DFT results

DFT (r2SCAN) gives SnGeSi6 [I-4] a hole mass (harmonic mean over directions) of 0.190 m_e.